Simulation summary

Calculations on Mg2Cd6TeSSe6 (P1) with hybrid DFT (HSE06) yield an energy of mixing from MgCd3SSe3 and MgCd3TeSe3 in the Cm structure of 0.960 meV/atom.